Calculated properties

formula	symmetry	system	theory	Bader charge of P [e]	Bader volume of P [Å³]
iridium oxide	P42/mnm, No. 136	phosphorus diffusing interstitially, at the highest-energy transition state for diffusion along [001], P coordinated by 4 O and 4 Ir	r²SCAN	0.98	10.7
dititanium nitride	P42/mnm, No. 136	phosphorus diffusing interstitially, at the rate-limiting saddle point for three-dimensional migration, P adjacent to 6 Ti and 1 N, host N shifted off the lattice sites, while at equilibrium P replaces one N and pushes it out	r²SCAN	-1.74	19.3